1. C vacancy near the interface of a SiO2 layer on 4H-SiC(1-100), 3.7 Å into the 4H-SiC from interface 1, at a site bonded to 4 Si: hybrid DFT (HSE06) (remark: one site in one model; shallow levels aren't counted) stable charge state in the p-type limit (EF at the top of the 4H-SiC valence band) 2 e, q at EF = E_CBM (4H-SiC) -2 e